First-principles data

According to HISS, alpha-TiAu (+2.4% uniaxial strain along [001], other dimensions held) has a min. optical phonon freq. at Γ (imag. as negative) of 102.0 cm^-1.

According to CHGNet 0.3.0+D3(BJ) (machine-learned potential), SC16 GaAs [Pa-3] has a min. optical phonon freq. at Γ (imag. as negative) of 47.63 cm^-1.